With GAM, we obtain for the (10-10) MgCdZnSe₃ surface (space group #186) (10.8 Å thin film) a conduction band minimum below the vacuum level of 3.96 eV.

With HISS+SOC, we obtain for an ultrathin sheet of HfSeHBr (space group #160) (1-layer slab) (remark: doubtful) a conduction band minimum below the vacuum level of 3.67 eV.

Calculations on a neutral Se-on-Te antisite (3-fold site) in a sheet of Te₂Se (48-atom supercell) with GGA-PBEsol (remark: doubtful) yield a conduction band minimum below the vacuum level of 4.95 eV.

With mTASK, we obtain for the (100) surface of AcZnAsO (space group P4/nmm) (6.2 Å film) a conduction band minimum below the vacuum level of 1.63 eV.

With r²SCAN+D3(BJ)-ATM+SOC, we obtain for the (110) BiAsSe surface (space group #62) (5.2 Å thin film) a conduction band minimum below the vacuum level of 3.60 eV.

Calculations on the (010) surface of Cu2CdGeSeTe3 (space group Cm) (8.5 Å film) with N12 yield a conduction band minimum below the vacuum level of 3.96 eV.

Calculations on the (100) surface of Tl2CdGeS4 (space group I-42m) (7.7 Å film) with r2SCAN meta-GGA yield a conduction band minimum below the vacuum level of 4.71 eV.

Calculations on the (100) K₂NaI₃ surface (space group #71) (4.8 Å thin film) with GGA-PBEsol yield a conduction band minimum below the vacuum level of 1.94 eV.

With TM, we obtain for the (110) Ag₂O₃ surface (space group #43) (16.2 Å thin film) a conduction band minimum below the vacuum level of 5.99 eV.

With HSE06 hybrid DFT, we obtain for an ultrathin sheet of Bi₅SbS₃Te₆ (remark: doubtful) a conduction band minimum below the vacuum level of 4.41 eV.

Calculations on the (010) double perovskite MgLa₂PtO₆ surface (5.6 Å thin film) with EV93 yield a conduction band minimum below the vacuum level of 4.00 eV.

Calculations on the (110) Ra₂SrPtO₆ surface (space group #225) (6.1 Å thin film) with HSE03 (remark: doubtful) yield a conduction band minimum below the vacuum level of 4.06 eV.

Calculations on a (010) thin film of CaPb₂Te₃ (~10 Å thick, outermost Ca replaced by Ba) with SCAN+rVV10 yield a conduction band minimum below the vacuum level of 3.13 eV.

With WC, we obtain for the (100) surface of Mg2HgZnS4 (space group I-42m) (14.2 Å film) a conduction band minimum below the vacuum level of 3.45 eV.

Calculations on the (100) surface of BiVO4 (space group C2) (9.5 Å film) with GGA-PBEsol yield a conduction band minimum below the vacuum level of 4.92 eV.

Calculations on the (100) AgBiF₄ surface (space group #109) (11.5 Å thin film) with HISS+SOC yield a conduction band minimum below the vacuum level of 3.52 eV.